VN in P-6m2, hexagonal, vacancy-assisted Fe migration, on V's site, paired with a vacancy of V by PBEsol on r²SCAN geometries (remark: not checked against measurements; activation energies built on it missed their lab check) -> in-plane migration barrier, (001) plane 2.42 eV, upper-bound activation energy for migration in three dimensions 2.82 eV, E_saddle,max (solute hops) − E_min (solute–vacancy pair) 2.18 eV
TaN in P-62m, Na migration by the vacancy mechanism, on Ta's site, paired with a vacancy of Ta by RPBE on r²SCAN geometries (remark: not checked against measurements; activation energies built on it missed their lab check) -> in-plane migration barrier, (001) plane 3.77 eV, upper-bound activation energy for migration in three dimensions 4.15 eV, E_saddle,max (solute hops) − E_min (solute–vacancy pair) 1.15 eV
MoC in P-6m2, hexagonal, Rh hopping between interstitial positions by RPBE on r²SCAN geometries (remark: not checked against measurements) -> in-plane migration barrier, (001) plane 0.98 eV, upper-bound activation energy for migration in three dimensions 2.79 eV, highest saddle-point energy along the Rh diffusion path relative to bulk Rh 9.65 eV, true interstitial energy above the ground-state configuration on a host lattice site 0.39 eV, migration barrier for purely interstitial diffusion, without occupying a host lattice site 2.40 eV
Os in P63/mmc, hexagonal, vacancy-assisted Hf migration, on Os's site, paired with a vacancy of Os by RPBE on r²SCAN geometries (remark: not checked against measurements) -> in-plane migration barrier, (001) plane 2.94 eV, upper-bound activation energy for migration in three dimensions 3.07 eV, E_saddle,max (solute hops) − E_min (solute–vacancy pair) 1.49 eV, solute–vacancy binding enthalpy at 0 K (positive when the pair is bound) 0.39 eV
quartz-type GeO2, Ag hopping between interstitial positions, path: the lowest for long-range travel along one line, charge +1 by HSE (remark: not checked against measurements) -> E_mig 0.08 eV, ΔV_m (> 0 if the migration barrier rises under compression) 4.5 Å³, strain derivative of the migration barrier for biaxial strain in the (001) plane (tensile positive) -27 meV/%, minimum strain derivative of the migration barrier over orientations, uniaxial stress along [100] (tensile strain positive) -51 meV/%, upper limit over orientations of the slope of hopping barrier versus tensile strain, uniaxial loading along [100] 10 meV/%
Nb surface vacancy on Nb/Si-terminated C40-NbSi2(11-20), ideal cut, lowest-energy termination by r²SCAN (remark: this method missed its lab check on pure metals' adatoms; a lower path may exist; may not be converged with the cell's size; this ideal face wouldn't be stable in equilibrium) -> energy barrier to migration parallel to [001] 3.60 eV, diffusion activation energy parallel to [001], including the defect formation energy, for the stoichiometric crystal at 300 °C 3.92 eV, migration energy E_m for motion across [001] 2.14 eV, Arrhenius activation energy for diffusion (formation + migration) at right angles to [001], stoichiometric material at 300 °C 2.46 eV
diffusion of the interstitial B along the Σ11 (113)[1-10] symmetric tilt grain boundary in L12 Al3Sc by GGA-PBEsol (remark: not checked against measurements) -> [1-10] migration barrier 1.68 eV, [33-2] migration barrier 2.43 eV, minimum migration barrier over directions, relative to the bulk value 0.04 eV, migration barrier in the easiest direction minus the bulk's, plus the segregation energy -1.44 eV
diffusion of the interstitial Cu in bulk rock-salt ZrN by GGA-PBEsol (remark: not checked against measurements) -> E_mig 0.89 eV
AlSc in Pm-3m, cubic, vacancy-assisted Si migration, on Al's site, paired with a vacancy of Al by r²SCAN (remark: not checked against measurements; the whole cell distorts, so it may depend on the cell's size; an upper bound; activation energies built on it missed their lab check) -> migration barrier in all three dimensions 2.81 eV, E_saddle,max (solute hops) − E_min (solute–vacancy pair) 2.31 eV
Ni3Si in Pm-3m, cubic, Cr hopping between interstitial positions by r²SCAN (remark: not checked against measurements) -> in-plane migration barrier, (001) plane 1.08 eV, migration barrier in all three dimensions 1.49 eV, highest saddle-point energy along the Cr diffusion path relative to bulk Cr 5.31 eV, true interstitial energy above the ground-state configuration on a host lattice site 0.97 eV, migration barrier for purely interstitial diffusion, without occupying a host lattice site 0.82 eV
Ti2AlN in P63/mmc, In migration by the vacancy mechanism, on Al's site, paired with a vacancy of Al by r²SCAN (remark: not checked against measurements; activation energies built on it missed their lab check) -> in-plane migration barrier, (001) plane 0.77 eV, E_saddle,max (solute hops) − E_min (solute–vacancy pair) 0.66 eV
TaSi2 in P6222, Fe migration by the vacancy mechanism, on Ta's site, paired with a vacancy of Ta by r²SCAN (remark: not checked against measurements; an upper bound; a lower path may be missing; activation energies built on it missed their lab check) -> migration barrier E_m (∥ [010]) 5.52 eV, upper-bound activation energy for migration in three dimensions 5.65 eV, E_saddle,max (solute hops) − E_min (solute–vacancy pair) 3.94 eV
diffusion of the pair of substitutional Sn and a vacancy on Ni sites in bulk MnP-type NiSi by r²SCAN (remark: not checked against measurements; the defect's lowest form includes an antisite, and might come apart) -> E_mig 2.48 eV
HfC in Fm-3m, cubic, Ni hopping between interstitial positions by optB86b-vdW on r²SCAN geometries (remark: not checked against measurements) -> migration barrier in all three dimensions 1.17 eV, highest saddle-point energy along the Ni diffusion path relative to bulk Ni 6.14 eV
IrO2 in P42/mnm, tetragonal, Li hopping between interstitial positions by PBEsol on r²SCAN geometries (remark: not checked against measurements) -> migration barrier E_m (∥ [001]) 0.21 eV, migration barrier in all three dimensions 2.01 eV, highest saddle-point energy along the Li diffusion path relative to bulk Li -0.96 eV
diffusion of the pair of substitutional Cl and a vacancy on Al sites along the Σ5 (310)[001] symmetric tilt grain boundary in CsCl-type IrAl by GGA-PBEsol (remark: not checked against measurements) -> [001] migration barrier 2.14 eV, [1-30] migration barrier 5.60 eV, minimum migration barrier over directions, relative to the bulk value -0.18 eV, migration barrier in the easiest direction minus the bulk's, plus the segregation energy -2.42 eV